Computed values

clean rutile TiO2(110), ordered monolayer of C6H6O (R-OH → RO* + H*, R = phenyl, H* on a surface anion), 2.61 molecules per nm², 1 per cell
functional: rev-vdW-DF2
remark: sensitive to the slab's thickness
⟨N_bonds⟩ (molecule–surface): 1 per molecule
O(molecule)–Ti(surface) bond length: 1.85 Å